Simulation summary

PBEsol gives a Bi-on-Te substitution (BiTe) (site 6 of 8) in ordered Cd0.375Hg0.625Te in Cm (1 out of 16) a substitutional energy of 1.22 eV.
r²SCAN predicts that the Ga4N2PAs (010) surface in Cm (d_slab = 8.8 Å) has a specific surface energy of 0.19 J m⁻².